Relaxed structures from a DFT study of the aqueous cleavage of the Ge-O bond of Ge(OH)3-OGe(OH)3 (a cluster model of GeO2) by H3PO4; no further explicit waters

They can include metastable forms and fragments. Learned potentials proposed many of the starting structures.

The reactants' complex (2 Ge, 9 H, 11 O and 1 P atoms, singlet), relaxed in B3LYP-D4 in a continuum of water:
23
pbc="F F F"
O -2.23 0.255 -0.519
Ge -1.682 0.939 1.048
O -0.703 2.342 0.652
O -3.007 1.545 2.041
O -0.827 -0.33 1.948
Ge 0.758 -1.083 1.707
O 2.053 0.071 1.407
O 0.728 -2.146 0.259
O 1.015 -1.972 3.208
O -0.559 0.518 -2.53
P 0.958 0.458 -2.135
O 1.724 0.873 -3.448
O 1.411 -1.034 -2.019
O 1.272 1.281 -0.93
H -2.573 -0.652 -0.448
H 0.04 2.076 0.053
H -3.563 0.834 2.402
H 1.884 0.556 0.56
H -0.053 -2.723 0.209
H 1.812 -2.529 3.184
H -1.212 0.416 -1.767
H 1.604 1.8 -3.723
H 1.148 -1.495 -1.159

The products' complex (2 Ge, 9 H, 11 O and 1 P atoms, singlet), relaxed in B3LYP-D4 in a continuum of water:
23
pbc="F F F"
O 0.033 -2.317 1.007
Ge -0.831 -2.044 -0.539
O 0.239 -1.825 -1.917
O -1.833 -3.426 -0.989
O -1.783 -0.588 -0.152
Ge 0.772 1.87 -0.799
O 1.682 0.448 -1.325
O 1.49 3.434 -1.164
O -0.807 1.565 -1.543
O 0.578 1.797 3.476
P 0.317 1.063 2.225
O 1.205 -0.227 2.083
O 0.652 1.977 0.977
O -1.188 0.632 2.098
H 0.578 -3.122 1.012
H 0.819 -1.037 -1.778
H -2.449 -3.692 -0.286
H 2.527 0.319 -0.863
H 1.642 3.568 -2.115
H -1.391 2.343 -1.545
H -1.587 0.156 -0.775
H 0.781 -1.038 1.661
H -1.446 0.142 1.253

An intermediate (2 Ge, 9 H, 11 O and 1 P atoms, singlet), relaxed in B3LYP-D4 in a continuum of water:
23
pbc="F F F"
O 2.58 0.708 -1.121
Ge 1.549 1.755 -0.146
O 0.173 2.514 -0.928
O 2.671 2.977 0.448
O 0.921 0.84 1.307
Ge -0.482 -0.742 1.255
O -1.706 -2.085 0.96
O -1.625 0.393 2.005
O 0.769 -1.62 2.16
O -2.306 -1.46 -1.449
P -1.028 -0.636 -1.823
O -1.295 0.708 -2.386
O -0.207 -1.469 -2.888
O -0.132 -0.575 -0.536
H 2.135 -0.124 -1.356
H -0.374 1.899 -1.481
H 2.227 3.742 0.85
H -2.397 -2.124 1.64
H 0.463 -2.521 2.357
H -0.026 -2.396 -2.649
H -2.25 -1.836 -0.502
H -1.196 1.237 2.22
H 1.535 0.816 2.063
